Crystal & Symmetry & Functional & Result \\
\hline
C₁₄H₁₃F₃O₅ & P1̄, triclinic & r2SCAN+rVV10 & average volume per atom 9.1 A^3/atom \\
TaAu₃Po₄ & P4̄3m, cubic & r2SCAN+rVV10 & average volume per atom 31.4 A^3/atom \\
PtCu₇Zn₄ & P1̄, triclinic & DFT (r2SCAN) & ħω_p 6.94 eV; √⟨v_F²⟩ 8.72 ×10⁵ m/s; ρ0 × λ 9.33 ×10⁻¹⁶ Ω m²; minimum plasma frequency 6.48 eV; maximum plasma frequency 7.39 eV; ρ × λ (best axis) 8.46 ×10⁻¹⁶ Ω m² \\
ScTa₂O₆ & P321, trigonal & DFT (r2SCAN) & minimum Ta–O interatomic distance 1.96 Å; minimum Sc–O interatomic distance 2.10 Å \\